Formula	Symmetry	Theory	Band gap pressure coefficient [meV/GPa]	Computed V(dE_g/dV) [eV]	Computed hydrostatic deformation potential of the lowest direct gap (dE/d ln V) [eV]	d(log moment)/d(log volume)	Bulk modulus under hydrostatic loading [GPa]
C10H26Co3N4O20P4	#2	r2SCAN+U+rVV10	12.3	-0.43	-0.41	0.00	35.3